Computed values

[CCSD(T) with measured sublimation enthalpies and rev-vdW-DF2's formation energy of the solid] reaction Al(C2H5)3(g) + Rh(CH2CHCH2)(CO)2(g) → RhAl(s) + CH3CHCH2(g) + 3 C2H4(g) + 2 CO(g) + H2(g): reaction enthalpy at 298 K = 0.08 eV
[CCSD(T) with measured sublimation enthalpies] reaction Rh(Me-amd)(CO)2(g) + 5/2 O3(g) → Rh(s) + CH3NC(CH3)NCH2(g) + 2 CO2(g) + 5/2 O2(g) + 1/2 H2O(g), Me-amd: N,N'-dimethylacetamidinate: reaction enthalpy at 298 K = -9.23 eV
[CCSD(T) with measured sublimation enthalpies and rev-vdW-DF2's formation energy of the solid] reaction 1/2 [RhCl(PF3)2]2(g) + SiHCl3(g) + 3/2 H2(g) → RhSi(s) + 2 PF3(g) + 4 HCl(g): reaction enthalpy at 298 K = 1.43 eV
[ωB97M(2) with measured sublimation enthalpies] reaction Ru(MeCp)2(g) + 17 CH3CH2OH(g) → Ru(s) + 17 CH3CHO(g) + 12 CH4(g) (remark: the same calculation in ωB97M-V missed its lab check): reaction enthalpy at 298 K = 1.64 eV